Calculated properties

Within r2SCAN, BaPd(SO4)2 (space group #12) is found to have an electronic permittivity of 2.88, an ionic permittivity of 3.80, a refractive index of 1.70, a birefringence of 0.278, a reflectance below the gap of 0.067 and an electronic polarisability of 17.3 Å³ per formula unit. Within HSE06, hole transport in SmAgPb (space group #186) is found to have a Seebeck coefficient at 600 K (doping 1e+18 per cm³) of -24 μV/K, a Seebeck coefficient at 600 K (doping 1e+19 per cm³) of -23 μV/K, a Seebeck coefficient at 600 K (doping 1e+20 per cm³) of -21 μV/K and a Seebeck coefficient at 600 K (doping 1e+21 per cm³) of 15 μV/K. RbTbS2 (space group R-3m) was studied in r2SCAN+rVV10, where its rms displacement along one axis at 298 K (Rb) equals 0.121 Å, its rms displacement along one axis at 298 K (Tb) equals 0.086 Å and its rms displacement along one axis at 298 K (S) equals 0.091 Å. Within r2SCAN, Mg2ZnAs2 (space group P3m1) (at 300 K) is found to have a cubic forces at classical thermal displacements percent of harmonic of 22, a four phonon percent of heat carrying phonons scattering of 12 and a tunnelling percent of conductivity of 12. Within r2SCAN+SOC, n-type conduction in ordered Ba0.5Sr0.5Ga2O4 (space group #44) is found to have a Seebeck coefficient at 300 K (doping 1e+18 per cm³) of -366 μV/K, a Seebeck coefficient at 300 K (doping 1e+19 per cm³) of -180 μV/K and a Seebeck coefficient at 300 K (doping 1e+20 per cm³) of -53 μV/K. Within HSE06+SOC, holes in NaSn(C2O4)F·H2O (space group P-1) is found to have a Seebeck coefficient at 600 K (doping 1e+18 per cm³) of 690 μV/K, a Seebeck coefficient at 600 K (doping 1e+19 per cm³) of 492 μV/K, a Seebeck coefficient at 600 K (doping 1e+20 per cm³) of 294 μV/K and a Seebeck coefficient at 600 K (doping 1e+21 per cm³) of 105 μV/K. chalcopyrite ZnSnAs2 was studied in r2SCAN, where its Frohlich mass (hole) equals 0.34 m_e and its Frohlich mass (electron) equals 0.029 m_e. Within r2SCAN+SOC, hole transport in Cs2Al2O(AsO4)2 (space group #2) (remark: The holes are so heavy that they may hop rather than move in bands, which the calculation assumes) is found to have a highest power factor over relaxation time (300 K) of 6.1 ×10¹⁰ W/(m K² s), a highest power factor over relaxation time (600 K) of 6.8 ×10¹⁰ W/(m K² s) and a highest power factor over relaxation time (900 K) of 6.9 ×10¹⁰ W/(m K² s). CaY2ZrO6 (space group #146) was studied in r2SCAN (remark: signs depend on the cell's orientation), where its ions' part of the Pockels coefficient (r11) equals -1.06 pm/V, its ions' part of the Pockels coefficient (r33) equals -0.93 pm/V, its ions' part of the Pockels coefficient (r13) equals -0.81 pm/V, its ions' part of the Pockels coefficient (r51) equals -0.37 pm/V, its ions' part of the Pockels coefficient (r41) equals -0.10 pm/V and its ions' part of the Pockels coefficient (r22) equals 0.01 pm/V. Hole transport in WSb2O6 (space group #2) was studied in HSE06+SOC, where its Seebeck coefficient at 900 K (doping 1e+18 per cm³) equals 732 μV/K, its Seebeck coefficient at 900 K (doping 1e+19 per cm³) equals 534 μV/K, its Seebeck coefficient at 900 K (doping 1e+20 per cm³) equals 337 μV/K and its Seebeck coefficient at 900 K (doping 1e+21 per cm³) equals 146 μV/K. Within r2SCAN+U, Mn(SeO3)2 (space group #14) (at 300 K) is found to have a lattice thermal conductivity of 12 W/(m K), an isotopically pure lattice thermal conductivity of 12 W/(m K), a lattice thermal conductivity in 100 nm grains of 6.6 W/(m K), a lattice thermal diffusivity of 5.5 mm²/s, an isochoric heat capacity of 2.14 MJ/(m³ K) and a heat capacity weighted anharmonic linewidth percent of frequency of 1.1. Within r2SCAN, YAgSeS (space group #4) (remark: signs depend on the cell's orientation) is found to have an ions' part of the Pockels coefficient (r22) of 0.20 pm/V, an ions' part of the Pockels coefficient (r61) of -0.26 pm/V, an ions' part of the Pockels coefficient (r43) of 0.54 pm/V, an ions' part of the Pockels coefficient (r52) of 0.74 pm/V, an ions' part of the Pockels coefficient (r63) of 0.73 pm/V and an ions' part of the Pockels coefficient (r32) of 0.18 pm/V. Hole transport in Mg3Zr2TiN6 (space group #12) was studied in r2SCAN+SOC (remark: The undoped crystal's own electrons and holes change the coefficient by 10 μV/K or more up to 10¹⁸ per cm³ at 900 K, and the second set's often at heavier doping and lower temperature too. Those values hang on the gap, and on giving electrons and holes the same relaxation time. r2SCAN usually makes a gap too narrow. HSE06 gives these bands a gap of 1.72 eV), where its Seebeck coefficient at 900 K (doping 1e+18 per cm³) equals 638 μV/K, its Seebeck coefficient at 900 K (doping 1e+19 per cm³) equals 548 μV/K, its Seebeck coefficient at 900 K (doping 1e+20 per cm³) equals 354 μV/K and its Seebeck coefficient at 900 K (doping 1e+21 per cm³) equals 171 μV/K. VCl3 (space group #2) (at 300 K) was studied in r2SCAN+U+rVV10, where its frequency below which heat is carried (50%) equals 52 cm-1 and its frequency below which heat is carried (90%) equals 140 cm-1. pyrite-type CuTe2 was studied in r2SCAN, where its rms displacement along one axis at 298 K (Cu) equals 0.134 Å and its rms displacement along one axis at 298 K (Te) equals 0.110 Å. Within HSE06, AuAlSe2 (space group Ibam) is found to have an electronic permittivity of 6.47, a refractive index of 2.54, a birefringence of 0.329, a reflectance below the gap of 0.190 and an electronic polarisability of 14.8 Å³ per formula unit.